Calculated properties

the gas-phase reaction RuHI2 → RuI + HI was studied in transition-state theory on CCSD(T)//PBE0-D3(BJ) (remark: not checked against measurements; the saddle lies below the separated products; spin-orbit coupling is treated only roughly; the program warned about an electronic state), where its log10 of the high-pressure rate constant in s⁻¹ (400 °C) equals -0.6.

Within transition-state theory on ωB97M(2)//PBE0-D3(BJ), the gas-phase reaction GaH2Me → GaH + CH4 (remark: not checked against measurements) is found to have a log10 of the high-pressure rate constant in s⁻¹ (200 °C) of -17.3, a log10 of the high-pressure rate constant in s⁻¹ (300 °C) of -11.8 and a log10 of the high-pressure rate constant in s⁻¹ (400 °C) of -8.0.

Within transition-state theory on CCSD(T)//PBE0-D3(BJ), the gas-phase reaction IrHF2 → IrF + HF (remark: not checked against measurements; the saddle lies below the separated products; spin-orbit coupling is treated only roughly; the program warned about an electronic state) is found to have a log10 of the high-pressure rate constant in s⁻¹ (200 °C) of -5.9, a log10 of the high-pressure rate constant in s⁻¹ (300 °C) of -2.0 and a log10 of the high-pressure rate constant in s⁻¹ (400 °C) of 0.7.